Calculated properties

Mo3WS6Se2 [Imm2] was studied in GFN1-xTB (tight binding) (remark: doubtful: it relaxed to a cell whose proportions differ from the given one's by over 8%), where its softest optical mode frequency at q = 0 (negative if unstable) equals 22.10 cm-1.
FeLaMg2Ba [P4/mmm] (-1% (001) biaxial strain) was studied in AM05, where its computed energy gap equals 0.00 eV.
Within PBEsol, GaNaAsH [P63mc] is found to have a softest optical mode frequency at q = 0 (negative if unstable) of 49.24 cm-1, an E_onset (α = 10 μm⁻¹) of 2.416 eV, a R(589 nm) of 30.81 %, a n(589 nm) of 3.440, a k (589 nm) of 0.417 and a n(193 nm) of 1.496.
Sc4InSnC2 [P-6m2] (on the lattice of Ti4InSnC2) was studied in LDA, where its DOS within ~0.2 eV of EF equals 0.420 states/eV per atom.